DFT results

Crystal & Space group & System & expt. & Theory & Remark & Result \\
\hline
HP-bismuth oxide & - & +1.6% biaxial strain in the (0001) plane & - & PBEsol & without LO-TO splitting & highest Γ-point phonon frequency 536 cm-1 \\
WMoVCrC2 & P4mm, tetragonal & - & - & r2SCAN & - & atomic volume 11.0 Å³/atom \\
LuIr4Au & F-43m, cubic & - & - & vdW-DF & doubtful: it includes the strain energy of another functional's geometry & ΔEf -0.26 eV per atom \\
LaCuNiP2 & I-4m2, tetragonal & - & - & HSE06 & doubtful: it relaxed to a cell whose proportions differ from the given one's by over 8% & calculated E_gap 0.00 eV \\
BaAuIn & P-6m2, hexagonal & - & - & r2SCAN & - & ΔEf -0.70 eV per atom \\
zinc silicon nitride & I-42d, tetragonal & - & - & LDA & - & calculated E_gap 3.30 eV \\
Ca3STe2 & P-3m1 & - & - & vdW-DF-cx & - & atomic volume 28.2 Å³/atom \\
Na2Li2SrP2 & R-3m, rhombohedral & - & - & AK13 & doubtful & reciprocal of the direction-averaged inverse hole effective mass 0.766 mₑ \\
magnesium metagermanate & P21/m, monoclinic & - & MgGeO3 (phase not stated): formation enthalpy = -1208.3 kJ/mol (298 K) & SevenNet-0+D3(BJ) (machine-learned potential) & - & ΔEf -2.21 eV per atom \\
HfGaAl & P-6m2 & - & - & LDA & - & ΔEf -0.37 eV per atom \\
Cu2NiI4 & I-42m, tetragonal & - & - & MACE-MPA-0 (machine-learned potential) & - & elastic-constant Debye temperature TD 137.9 K \\
Sr2CN2F2 & P-3m1, trigonal & +1% uniaxial strain along [1-100], other dimensions held & - & SevenNet-l3i5 (machine-learned potential) & - & E_strain 0.469 meV per atom; uniaxial normal stress (compression negative) 0.863 GPa \\
Ca6SSe3Te2 & C2/m, monoclinic & - & - & HSE06 & doubtful & CBM effective mass 0.36 mₑ \\
CaMgTi4O8 & Amm2, orthorhombic & - & - & PBEsol & - & longitudinal wave velocity of the polycrystalline aggregate 8.432 km s⁻¹; S-wave velocity of the polycrystalline material 4.492 km s⁻¹; elastic-constant Debye temperature TD 691.9 K \\
Fr4AuBr3 & Cmmm, orthorhombic & - & - & PET-MAD-S 1.6 (machine-learned potential) & - & ΔEf -1.53 eV per atom \\
In3PAsN & Imm2, orthorhombic & - & - & PBEsol & - & elastic-constant Debye temperature TD 272.7 K \\
Ti2V2CN3 & Pm, monoclinic & - & - & HISS & - & density of states within about 0.2 eV of the Fermi energy 0.177 states/eV per atom \\
hafnium silicate & I41/a, tetragonal & on the lattice of TiSiO4 & - & PBEsol & - & calculated Eg (direct) 5.291 eV \\
K2NiF4-type rubidium tetrafluorozincate & - & - & - & PBEsol & - & atomic volume 16.6 Å³/atom \\
HP1-silicon disulfide & P21/c, monoclinic & at 4 GPa & SiS2 (Ibam) at ambient pressure: density = 2020 kg/m³ (298 K) & HSE06+D3 & - & lattice parameter a 5.908 Å; lattice parameter b 7.382 Å; length of lattice vector c 5.722 Å; D_calc 2.545 g/cm^3; average distance from each atom to its closest neighbor 2.109 Å; shortest Si–neighbor distance in the first coordination shell 2.106 Å \\
InAl5P3N3 & P3m1, trigonal & - & - & PBEsol & - & lowest optical phonon frequency at Γ (imaginary shown as negative) 49.76 cm-1 \\
monoclinic hafnium molybdate & C2/c, monoclinic & -2% biaxial strain in the (001) plane & - & r2SCAN & - & atomic volume 12.6 Å³/atom \\
FeMn4 & I4/m & at 8 GPa & - & HISS & doubtful: the run may have ended in a false, metastable or unconverged electronic or spin state & calculated E_gap 0.00 eV \\
CaAuAlSi2 & I-4m2 & - & - & r2SCAN & - & lowest optical phonon frequency at Γ (imaginary shown as negative) -103.2 cm-1 \\